At the r2SCAN meta-GGA level, Ti substituting for Zr in ZrFe2 [I41/amd] (under -1.5% of biaxial strain in the (001) plane, 1 in 8) (remark: doubtful: it includes the strain energy of another functional's geometry) shows a ΔE_sub of -0.19 eV.

According to HSE06 hybrid DFT, a neutral Rh self-interstitial (Rhᵢ) in HgRhF₆ [R3̄, No. 148] (supercell size: 32 atoms, reference: pure elements) (remark: doubtful: it includes the strain energy of another functional's geometry) has a ΔEf of -1.51 eV.

According to r2SCAN meta-GGA, the (100) surface of YPt₂GaSi [P4/nmm, No. 129] (8.3 Å thick film) has a γ_surf of 1.38 J/m^2.

At the r2SCAN meta-GGA level, CaPtAuAl₂ [Fmm2, No. 42] shows a volume per atom of 19.5 Å³ per atom.

At the r2SCAN meta-GGA level, YbAgIn₂ [Cmcm, No. 63] shows a polycrystalline shear modulus in the Voigt-Reuss-Hill approximation of 31.49 GPa, a Hill-averaged Young's modulus of 80.50 GPa, a Poisson's ratio (Hill) of 0.278, a longitudinal acoustic velocity (polycrystalline average) of 3.373 km s⁻¹, a polycrystalline shear wave velocity of 1.870 km s⁻¹ and a Debye temperature (elastic) of 216.4 K.

According to DFT (PBEsol), Zn on the Ga site (Zn_Ga) in beta-silver gallate (substituted fraction x = 1/8) has a total spin magnetic moment of the cell of 0.986 μB and a maximum local spin moment of 0.118 μB.

According to HSE12, the (010) surface of Mn₂TiS₄ [Cm, No. 8] (6.4 Å thick film) has a maximum local spin moment of 4.171 μB.

According to DFT (PBEsol), Hf₃Nb₃CoSb₂ [P6̄2m, No. 189] has a Debye temperature (elastic) of 322.7 K.

According to DD-PBE0, Se on the Te site (Se_Te) (next to 4 Pb and 2 Sn) in Pb₃SnTe₄ [Cmmm, No. 65] (substituted fraction x = 1/16) (remark: doubtful: the cells may differ in a second way, such as a distortion that only some of them made, so their differences needn't come from the stated change) has a computed width of the largest electronic gap close to EF of 0.575 eV and a computed energy gap between occupied and unoccupied states of 0.575 eV.

According to PET-OMat-S (machine-learned potential), the (112̄0) surface of GaBNP [P3m1, No. 156] (9.5 Å thick film) has a γ_surf of 0.95 J/m^2.

According to TM, a (0001) film of Ag3Cu (about 9 Å thick) has an average DOS within approximately ±0.2 eV of the Fermi level of 0.228 states/eV per atom.

According to HSE06 hybrid DFT, vanadium on the Sc site in hexagonal delafossite ScCuO₂ (substituted fraction x = 1/8) has a computed energy gap between occupied and unoccupied states of 2.835 eV, a total spin magnetic moment of the cell of 2 μB and a maximum local spin moment of 1.872 μB.

According to HSE06+D3, Hf3S3Se2Te [Cm] has a computed minimum vertical band gap of 0.847 eV.

At the DFT-LDA level, As substituting for Bi (site 1 of 3) in Bi3SbSe3Te3 [Cm] (1 in 12) shows a computed width of the largest electronic gap close to EF of 0.225 eV and a computed energy gap between occupied and unoccupied states of 0.225 eV.

At the DFT (PBEsol) level, Cd substituting for Cu in Pt3AgCu2Al2 [Pmmm] (1 in 8) shows an average DOS within approximately ±0.4 eV of the Fermi level of 0.275 states/eV per atom.

At the r2SCAN meta-GGA level, Ge₃C [Imm2, No. 44] shows an average DOS within approximately ±0.4 eV of the Fermi level of 0.085 states/eV per atom and a ΔH_mix from the P63/mmc end members Ge and C of 397.7 meV per atom.

At the MS1 level, a sheet of PbCN2 [Pnma] (2 layers) shows a computed minimum vertical band gap of 2.265 eV.

At the HISS level, the (010) surface of InAuAs₂ [C2/m, No. 12] (7.4 Å thick film) (remark: doubtful) shows a workfunction of 4.69 eV.

At the BEEF-vdW level, the (001) surface of CaMgGe [P4/nmm, No. 129] (14.6 Å thick film) (remark: doubtful: it includes the strain energy of another functional's geometry) shows a γ_surf of 0.54 J/m^2.

At the HSE06 hybrid DFT level, a neutral O vacancy (next to 1 Ge and 2 Zr) in Zr2TiGeO8 [C2/m] (36-atom cell, from the pure elements) shows a ΔEf of 4.34 eV.

According to WC, A15 trimolybdenum silicide has an average DOS within approximately ±0.4 eV of the Fermi level of 0.487 states/eV per atom.

According to r2SCAN meta-GGA, KRuS₃ [R3̄m, No. 166] has a polycrystalline shear modulus in the Voigt-Reuss-Hill approximation of 15.83 GPa, a Hill-averaged Young's modulus of 41.27 GPa, a single-crystal elastic constant C11 of 103.0 GPa, a single-crystal elastic constant C12 of 55.81 GPa, a single-crystal elastic constant C13 of 12.91 GPa and a single-crystal elastic constant C33 of 28.75 GPa.

According to r2SCAN+SOC, the (010) surface of HfTiSi [Pnma, No. 62] (9.1 Å thick film) has an average DOS within approximately ±0.2 eV of the Fermi level of 0.896 states/eV per atom.

At the DFT (PBEsol) level, the (110) surface of MoNiAu₂ [P4mm, No. 99] (7.8 Å thick film) shows a workfunction of 4.88 eV.

According to r2SCAN meta-GGA, the (100) surface of Nb4Ru [C2/m] (12.9 Å film) has a γ_surf of 2.97 J/m^2.

According to DFT-LDA, the (11-20) surface of Ti2GaC [R-3m] (4.6 Å film) has a workfunction of 3.82 eV.

According to DFT (PBEsol), Ta2Ti3Pt3 [Cmmm] has a formation energy per atom of -0.62 eV/atom.

According to r2SCAN meta-GGA, the (112̄0) surface of In₂CoNiSb₂ [R3m, No. 160] (6.5 Å thick film) has a ⟨dNN⟩ of 2.606 Å, a slab thickness d between the centres of the outermost atoms of 4.562 Å and a minimum distance between any two atoms of 2.530 Å.

According to r2SCAN meta-GGA, a neutral Zr vacancy defect (Vac_Zr) in ordered Hf₁.₅Zr₀.₅N [C2/m, No. 12] (supercell size: 36 atoms) has an average nearest-neighbor outward relaxation at the defect site of 0.103 Å and a largest displacement of a host atom of 0.106 Å.

At the HISS level, a neutral O interstitial in Cu2In3Ga [P-4m2] (24-atom cell) shows an average DOS within approximately ±0.4 eV of the Fermi level of 0.261 states/eV per atom.

According to DFT (PBEsol), Re on the Ti site (Re_Ti) in 1T-titanium(IV) selenide (25% Re-doped) has an average DOS within approximately ±0.4 eV of the Fermi level of 0.580 states/eV per atom.

At the r2SCAN+D3(BJ)-ATM level, Bi on the Si site (Bi_Si) in calcium silicon nitride (CaSiN₂) [I4̄2d, No. 122] (substituted fraction x = 1/16) (remark: doubtful: it includes the strain energy of another functional's geometry) shows a ΔE_sub of 7.53 eV.